{"formula": "downeyite (SeO2)", "case": "(1 1 0) surface plane, top layer a half layer of O, then Se, from the bulk band edges", "xc": "HSE06", "ionization energy [eV]": 8.38}
{"formula": "marcasite-type RuSb2", "case": "(0 0 1) surface plane, top layer a half layer of RuSb2, then RuSb2, from the bulk band edges", "xc": "r2SCAN", "ionization energy [eV]": 4.46}
{"formula": "MgHfN2", "sg": "I41/amd", "case": "(1 0 1) surface plane, top layer MgN, then HfN, from the bulk band edges", "xc": "HSE06", "ionization energy [eV]": 4.62}
{"formula": "Sb3AsTe6", "sg": "P21/m", "case": "(1 0 -1) surface plane, top layer Te, then As, Te and Sb, from the bulk band edges", "xc": "HSE06", "ionization energy [eV]": 4.89}